* stannite Cu$_{2}$ZnSnSe$_{4}$, sheared by +4.5% between the [110] and [001] axes: r²SCAN strain energy per atom 5.385 meV per atom, shear stress σ$_{s}$ 1.653 GPa
* monoclinic Au$_{7}$Ag$_{2}$In$_{2}$ intermetallic (C2/m, No. 12): WC (remark: doubtful: it includes the strain energy of another functional's geometry) ΔE$_{f}$ 0.0 eV/atom
* tetragonal ordered In$_{0.25}$Ga$_{0.5}$Al$_{0.25}$As (I$\bar{4}$, No. 82): N12-SX effective mass of electrons 0.08 m₀
* TaNbB4 (Pmmm): GGA-PBEsol energy relative to the ordered P6/mmm structure -0.259 meV per atom
* tetragonal ordered NiS$_{0.5}$Se$_{0.5}$ (P$\bar{4}$m2, No. 115): PBEsol+DMFT largest persistent d-electron local moment in the paramagnet 0.217 μ_B, largest instantaneous d-shell moment m$_{inst}$ 1.012 μ_B, quasiparticle mass enhancement 1.664
* tetragonal Sr$_{3}$AsClBr$_{2}$ (P4/mmm, No. 123), (001) plane strained biaxially by -0.5%: GGA-PBEsol reciprocal of the direction-averaged inverse hole effective mass 0.350 m₀, strain energy per atom 0.449 meV per atom, mean in-plane stress σ$_{∥}$ (positive = tensile) -0.467 GPa
* trigonal HfMo$_{2}$Se$_{8}$ (hafnium molybdenum selenide) (P$\bar{3}$m1, No. 164): SCAN computed energy gap 0.5 eV
* trigonal MoCoGaC (molybdenum cobalt gallium carbide) (P$\bar{3}$m1, No. 164): vdW-DF3-opt2 electronic DOS in a window of about ±0.2 eV centered on the Fermi energy 0.425 states/eV per atom
* SrAl2SnO6 (R32): r²SCAN mean atomic volume 10 Å3/atom
* rhombohedral ordered InAs$_{0.25}$Sb$_{0.75}$ (R3m, No. 160), using the In$_{4}$PSb$_{3}$ cell parameters: HSE electronic DOS in a window of about ±0.2 eV centered on the Fermi energy 0.021 states/eV per atom
* SnVS3Se (Pm): r2SCAN+rVV10 ΔE$_{f}$ -0.7 eV/atom
* monoclinic C$_{8}$H$_{6}$Se$_{2}$ (P2$_{1}$/c, No. 14): HSE06+D3(BJ) computed minimum direct band gap 3.288 eV